Crystal; Symmetry; System; Functional; Remark; Valence band maximum below the vacuum level [eV]
InGeO3(10-10) surface; P-31m; 9.2 Å film; r²SCAN; -; 5.81
ordered SnSe1.5Te0.5; Pmn21; sheet, 2 layers; HSE12s; doubtful; 5.62
ordered MgSe0.5Te0.5(10-10) surface; R-3m; 10.4 Å film; LDA; -; 4.32
potassium lithium tin telluride K2Li2SnTe4; Fmm2; (110)-oriented surface, 17.3 Å film; HSE06; -; 5.93